We ran r2SCAN on substitutional F at the O site in amorphous InGaZnO4 quenched at 3 K/ps (O site originally coordinated by Ga (1.82 Å), Zn (1.91 Å) and In (2.07 Å)) (remark: a learned potential made the glass; not checked against measurements; one site in one model; the ion has left its site, so it's more like an interstitial near a neutral vacancy; includes a lasting rearrangement of the glass) and found that its transition level below conduction band (+1/-1) is -0.65 eV.